1. Sn4S7Se in P3m1: PBEsol electron effective mass 0.36 m₀